{"compound": "Ba7Bi2O2Pd", "space_group": "I4/mmm, #139", "method": "r2SCAN+rVV10", "mean Bader charge (Ba) [e]": 1.23, "mean Bader charge (Pd) [e]": -1.92, "mean Bader charge (Bi) [e]": -1.85, "mean Bader charge (O) [e]": -1.48}
{"compound": "HgI6K2U", "space_group": "R3, #146", "method": "r2SCAN+U", "mean Bader charge (K) [e]": 0.85, "mean Bader charge (Hg) [e]": -0.02, "mean Bader charge (U) [e]": 2.04, "mean Bader charge (I) [e]": -0.62}
{"compound": "LaIn(PO4)2", "space_group": "P-3", "method": "DFT (r2SCAN)", "mean Bader charge (La) [e]": 2.31, "mean Bader charge (In) [e]": 2.14, "mean Bader charge (P) [e]": 3.89, "mean Bader charge (O) [e]": -1.53}
{"compound": "NiPV", "space_group": "Pnma, #62", "method": "DFT (r2SCAN)", "mean Bader charge (V) [e]": 1.17, "mean Bader charge (Ni) [e]": -0.10, "mean Bader charge (P) [e]": -1.06}
{"compound": "BiLa3Rh8", "space_group": "R3m, #160", "method": "DFT (r2SCAN)", "mean Bader charge (La) [e]": 1.40, "mean Bader charge (Rh) [e]": -0.57, "mean Bader charge (Bi) [e]": 0.35}
{"compound": "CGeMn2Sc2Si", "space_group": "Cm, #8", "method": "DFT (r2SCAN)", "mean Bader charge (Sc) [e]": 1.64, "mean Bader charge (Mn) [e]": 0.34, "mean Bader charge (Ge) [e]": -1.22, "mean Bader charge (Si) [e]": -0.96, "mean Bader charge (C) [e]": -1.78}
{"compound": "CoLa6NiSn2", "space_group": "I4/mmm, #139", "method": "DFT (r2SCAN)", "mean Bader charge (La) [e]": 1.12, "mean Bader charge (Co) [e]": -1.37, "mean Bader charge (Ni) [e]": -1.40, "mean Bader charge (Sn) [e]": -1.99}
{"compound": "Cu13Pd2", "space_group": "P-1, #2", "method": "DFT (r2SCAN)", "mean Bader charge (Pd) [e]": -0.38, "mean Bader charge (Cu) [e]": 0.06}